Q: What does r2SCAN+rVV10 with HSE06 band edges give for hexagonal SrTa4O11(10-12) deposited on monoclinic TiS3(001)?
A: The valence band offset (SrTa4O11 relative to TiS3) is -0.964 eV and the conduction band offset (SrTa4O11 relative to TiS3) is 2.86 eV.